Calculated properties

formula & symmetry & case & theory & remark & result \\
\hline
Mg6 Se1 Te5 & C2/m & - & GGA-PBEsol & doubtful & hole eff. mass (directional harmonic avg.) 0.554 mₑ \\
Ba1 Ca2 F1 Ga1 O4 & I4/mcm & on the lattice of BaSr2GaO4F & GGA-PBEsol & doubtful & hole eff. mass (directional harmonic avg.) 2.325 mₑ \\
O6 Pb1 Sr2 U1 & Fm-3m & - & r²SCAN & - & hole eff. mass (directional harmonic avg.) 2.344 mₑ \\
Ag2 Cd1 S2 Se2 Si1 & C2 & +1.6% biaxial strain in the (001) plane & GGA-PBEsol & - & hole eff. mass (directional harmonic avg.) 1.010 mₑ; median energy of optical excitations 4.579 eV; E(ε) − E(0) 2.232 meV atom⁻¹; avg. in-plane stress (+ = tension) 1.010 GPa \\
C6H5NO3 & P21/m & at 1 GPa & TPSS & - & hole eff. mass (directional harmonic avg.) 2.571 mₑ \\
Na3PSe4 & Pmn21 & - & optB88-vdW & - & hole eff. mass (directional harmonic avg.) 1.894 mₑ \\
Ca1 P2 Sr1 Zn1 & Cmc2$_1$ & - & GLLB-SC & - & hole eff. mass (directional harmonic avg.) 0.423 mₑ \\
Be1 Mg7 S6 Se2 & P3m1 & - & HLE16 & - & hole eff. mass (directional harmonic avg.) 0.945 mₑ \\
ordered Rb$_{1.5}$K$_{0.5}$CuSb & Pm & -3.6% uniaxial strain along [100] & GLLB-SC & doubtful & hole eff. mass (directional harmonic avg.) 2.402 mₑ \\
Cs1 Na2 O1 Se3 Ta1 & Cm & at 2 GPa & GGA-PBEsol & - & hole eff. mass (directional harmonic avg.) 1.037 mₑ \\
As2 S3 & P2$_1$/m & on the lattice of Sb2S3 & rev-vdW-DF2 & - & hole eff. mass (directional harmonic avg.) 0.419 mₑ; median energy of optical excitations 1.888 eV \\
O5 Sc2 Se1 & Aem2 & - & rVV10 & doubtful & hole eff. mass (directional harmonic avg.) 2.241 mₑ \\
Kr & Fm-3m & at 6 GPa & PBEsol+D3 & doubtful & hole eff. mass (directional harmonic avg.) 0.954 mₑ \\
Ag1 C1 N1 & R3m & - & rev-vdW-DF2 & - & hole eff. mass (directional harmonic avg.) 1.496 mₑ \\
Ag1 B1 C4 N4 & P-43m & - & r²SCAN & doubtful & hole eff. mass (directional harmonic avg.) 4.631 mₑ \\
Ag3 Cs2 K1 O6 & C2/m & on the lattice of KRb2Ag3O6 & GGA-PBEsol & - & hole eff. mass (directional harmonic avg.) 1.694 mₑ \\